* MgHf2S4 (space group C2/m), (110) surface, 10.2 Å film: r²SCAN surface energy 0.82 J/m2
* tetragonal CaMnRhP2 (space group I-4m2), (1 0 0)-oriented surface, d_slab = 5.9 Å: HSE06 (remark: doubtful: it includes the strain energy of another functional's geometry) surface energy 0.59 J/m2